[r2SCAN meta-GGA] RuN2 (Pnnm): volume = 9.0 A^3/atom
[r2SCAN meta-GGA] Co2TiGe (Fm-3m): volume = 12.2 A^3/atom
[HSE06 hybrid DFT] In3GaO6 (Pnma): computed minimum vertical gap between the valence and conduction bands = 2.83 eV, computed E_gap with SO coupling = 2.80 eV
[r2SCANh] In15GeIrSi7O40 (P1): volume = 14.1 A^3/atom
[r2SCAN+rVV10] Cs2AuN3 (P4/mbm): formation energy per atom = -0.27 eV per atom
[r2SCAN+U] NiMnAl2O6(10-17) surface (R3) (remark: may be polar): surface energy σ = 1.67 J m-2
[r2SCAN+U] Mg5Cr7O16 (C2221): bulk elastic modulus = 183 GPa
[r2SCAN meta-GGA] keatite (silica), (102) facet: surface energy σ = 1.80 J m-2; vs expt.: SiO2 (amorphous): mean surface energy = 0.27 J/m² (surface enthalpy)